Q: What does HSE06 give for Ti on Si's site in diamond cubic Si (Fd-3m) (charge -1, spin 1/2, about D2d symmetry, nucleus: Si with 4 Si at 2.34 to 2.36 Å, 5.98 Å from the atom with the most spin, mean of 8 alike) (remark: sensitive to the k-mesh)?
A: The ∫(ρ↑ − ρ↓) dV over the atom's Voronoi cell is 0.001 electrons.